Calculated properties

DFT-PBEsol predicts that 2H-CuAlO2 in P63/mmc (at 5 GPa) has a change in volume of -2.691 %.
DFT-r2SCAN gives tetragonal Lu2ScAlO6 (lutetium scandium aluminum oxide) in I4/m (under 3 GPa) a change in volume of -1.476 %.
DFT-PBEsol predicts that trigonal intermetallic Ru4Ir3 in P3m1 (under 3 GPa) has a change in volume of -0.797 %.
PBE+D3(BJ) gives hexagonal MoReS4 (molybdenum rhenium sulfide) in P-6m2 (under 0.5 GPa) a change in volume of -0.888 %.
DFT-PBEsol gives tetragonal SrCaRu2O6 (strontium calcium ruthenium oxide) in P4/mmm (under 12 GPa) a change in volume of -5.348 %.
DFT-PBEsol gives rhombohedral CaCo2ZrO6 (calcium cobalt zirconium oxide) in R32 (under 4.5 GPa) a change in volume of -1.993 %.
rVV10 gives hexagonal Si2CGe in P-6m2 (under 1 GPa) a change in volume of -5.394 %.
DFT-PBEsol predicts that tetragonal Mg2CdZnS4 (magnesium cadmium zinc sulfide) in P4mm (under 3 GPa) has a change in volume of -3.243 %.
DFT-PBE predicts that hexagonal manganese sulfide in P6_3/mmc (under 5 GPa) has a change in volume of -10.29 %.
DFT-PBEsol gives orthorhombic perovskite barium titanate (under 10 GPa) a change in volume of -6.002 %.
DFT-PBEsol predicts that tetragonal Bi2ScAlO6 (bismuth scandium aluminum oxide) in P4/mmm (under 3 GPa) has a change in volume of -1.598 %.
DFT-r2SCAN predicts that rhombohedral Zr2Nb3C2N3 in R3m (under 12 GPa) has a change in volume of -3.874 %.